Calculated properties

Task: estimate the optB88-vdW//rev-vdW-DF2 result for SiCl(CH3)2 adsorbed on Ru(0001) (remark: the same calculation in rev-vdW-DF2 missed its lab check).
Answer: formation energy ΔEf with respect to gaseous CH4, SiH4, HCl and H2 -2.11 eV

Q: What does r2SCAN+rVV10//rev-vdW-DF2 give for BCl_ads on molybdenum (110) (remark: the same calculation in rev-vdW-DF2 missed its lab check)?
A: The formation energy relative to BH3(g), HCl(g) and H2(g) is -2.51 eV.